{"formula": "bcc Cs", "xc": "optB88-vdW", "remark": "from a calculation that gave no moduli", "elastic stiffness coefficient c11 [GPa]": 2.5, "elastic stiffness coefficient c12 [GPa]": 2.2, "elastic stiffness coefficient c13 [GPa]": 2.2, "elastic stiffness coefficient c33 [GPa]": 2.5, "lab value": "C11 2.6 GPa (bcc, C' extrapolated to 4.2 K from 63-78 K data), C12 2.06 GPa (cubic, single crystal, 78 K)"}
{"formula": "ErIr3B2", "sg": "P6/mmm", "xc": "HSE06", "σ_aa/τ at zero doping and T = 300 K [×10¹⁸ per Ω m s]": 250, "σ_aa/τ at zero doping and T = 600 K [×10¹⁸ per Ω m s]": 250, "σ_aa/τ at zero doping and T = 900 K [×10¹⁸ per Ω m s]": 240, "intrinsic σ/τ along c at 300 K [×10¹⁸ per Ω m s]": 570, "intrinsic σ/τ along c at 600 K [×10¹⁸ per Ω m s]": 570, "intrinsic σ/τ along c at 900 K [×10¹⁸ per Ω m s]": 590}
{"formula": "Ti2MnPdSb2", "sg": "R3m", "xc": "r²SCAN+SOC", "anisotropy constant K [MJ/m³]": -0.023, "magnetocrystalline energy [meV per magnetic atom]": -0.016}
{"formula": "tetragonal In₁₅Sn₄Bi", "sg": "P4/mmm", "xc": "r2SCAN", "energy above the hull (EAH) [meV per atom]": 79}
{"formula": "monoclinic Ca₂CoSn₂", "sg": "C2/m", "xc": "r2SCAN", "average Bader volume per Ca atom [Å3]": 15.4, "average Bader volume per Co atom [Å3]": 20.6, "average Bader volume per Sn atom [Å3]": 37.8}
{"formula": "hexagonal Ca₆NiAs₂", "sg": "P-62m", "xc": "r²SCAN+rVV10", "energy above the hull (EAH) [meV per atom]": 86, "cohesive energy [eV per atom]": 3.42, "density of states at the Fermi energy [per eV per atom]": 0.39, "Sommerfeld constant without mass enhancement [mJ/(mol K²)]": 8.28, "crystal density [g cm⁻³]": 3.16}
{"formula": "orthorhombic Na₄AuTl", "sg": "Fmmm", "xc": "r2SCAN", "V_zz at the Au nucleus [×10²¹ V/m²]": -36.3, "η of the EFG at Au": 0.03, "magnitude of e²qQ/h at the Au site [MHz]": 480, "highest ν_NQR(Au) [MHz]": 240}
{"formula": "trigonal BaGe₄O₉", "sg": "P321", "case": "Al(Ge) center, site 1a at 0 0 0, in the growth that favours it most", "xc": "r²SCAN with HSE06 band edges", "formation energy at the VBM for charge state 0 [eV]": 1.58, "formation energy at the VBM for charge state -1 [eV]": 3.28}
{"formula": "amorphous Al0.8Sm0.2O1.5 on 4H-SiC", "xc": "r2SCAN", "remark": "a learned potential made the glass", "insulator density [g cm⁻³]": 4.038, "optical dielectric constant of the insulator": 2.965}
{"formula": "BaFeAsF", "sg": "P4/nmm", "xc": "HSE06", "calculated electronic band gap [eV]": 1.6}
{"formula": "tetragonal Sr₂NiAuN", "sg": "P4/mmm", "case": "Mössbauer hyperfine parameters of 197Au", "xc": "r2SCAN", "electric quadrupole splitting at the gold nucleus [mm/s]": -1.09, "V_zz at the Au nucleus [×10²¹ V/m²]": -10.3, "η of the EFG at Au": 0.00}
{"formula": "monoclinic Ca₂Ir₂Zn₃", "sg": "C2/m", "case": "Mössbauer hyperfine parameters of 193Ir", "xc": "r2SCAN", "electric quadrupole splitting at the iridium nucleus [mm/s]": 3.75, "V_zz at the Ir nucleus [×10²¹ V/m²]": 23.3, "η of the EFG at Ir": 0.51}
{"formula": "tetragonal MgPtAu₂", "sg": "P4/mmm", "xc": "r2SCAN", "V_zz at the Au nucleus [×10²¹ V/m²]": 15.4, "η of the EFG at Au": 0.70, "magnitude of e²qQ/h at the Au site [MHz]": 204, "highest ν_NQR(Au) [MHz]": 110}
{"formula": "trigonal CaGe₂", "sg": "P-3m1", "xc": "HSE06+SOC", "S_undoped(300 K) with DOS scattering [uV/K]": 17}
{"formula": "tetragonal Cu₂AuSbS₄", "sg": "I-42m", "xc": "HSE06+SOC", "S_undoped(300 K) with DOS scattering [uV/K]": -532, "S_undoped(600 K) with DOS scattering [uV/K]": -255, "S_undoped(900 K) with DOS scattering [uV/K]": -168}
{"formula": "NiS(11-20) covered by NiSb₂(010)", "xc": "r²SCAN+rVV10", "work of separation W_sep [J m-2]": 0.93, "smallest cross-interface atomic separation [Å]": 2.15, "ΔΦ (NiSb₂ relative to NiS) [eV]": -0.84}
{"formula": "LiTlHPO3", "sg": "C2", "xc": "r²SCAN+rVV10", "Li a-axis RMS displacement at 298 K [Å]": 0.151, "Li rms displacement from equilibrium along b, ⟨u_b²⟩^(1/2), at 298 K [Å]": 0.127, "Li c-axis RMS displacement at 298 K [Å]": 0.127, "Tl a-axis RMS displacement at 298 K [Å]": 0.147, "Tl rms displacement from equilibrium along b, ⟨u_b²⟩^(1/2), at 298 K [Å]": 0.148, "Tl c-axis RMS displacement at 298 K [Å]": 0.144}
{"formula": "a-Fe₈₉Hf₁₁", "xc": "r2SCAN", "remark": "a learned potential made the glass", "elastic modulus [GPa]": 131.492}
{"formula": "rhombohedral ZnInGaO₄", "sg": "R3m", "case": "Pb(Ga) center, in the growth that favours it most", "xc": "r²SCAN with HSE06 band edges", "remark": "further charges may be stable", "ΔH_f (E_F = E_VBM + E_g/2) [eV]": 0.89}
{"formula": "Mn3S4", "sg": "P-1", "xc": "r2SCAN", "Weiss temperature [K]": -493}
{"formula": "rhombohedral Na₃In₃IrO₈", "sg": "R-3m", "xc": "r2SCAN", "V_zz at the Ir nucleus [×10²¹ V/m²]": 40.3, "η of the EFG at Ir": 0.00, "magnitude of e²qQ/h at the Ir site [MHz]": 796, "highest ν_NQR(Ir) [MHz]": 398}
{"formula": "orthorhombic LaAuSe₂", "sg": "Pbcm", "xc": "r²SCAN+rVV10", "V_zz at the Au nucleus [×10²¹ V/m²]": 40.0, "η of the EFG at Au": 0.46}
{"formula": "tetragonal Zr₃CoRu₂", "sg": "P4/mmm", "xc": "r²SCAN+SOC", "anisotropy constant K [MJ/m³]": 0.0079, "magnetocrystalline energy [meV per magnetic atom]": 0.0050}
{"formula": "BaIrAuBi2", "sg": "P21/m", "xc": "r²SCAN+rVV10", "magnitude of e²qQ/h at the Ir site [MHz]": 124, "highest ν_NQR(Ir) [MHz]": 62.5, "V_zz at the Au nucleus [×10²¹ V/m²]": -5.04, "η of the EFG at Au": 0.26, "magnitude of e²qQ/h at the Au site [MHz]": 66.7, "highest ν_NQR(Au) [MHz]": 33.7}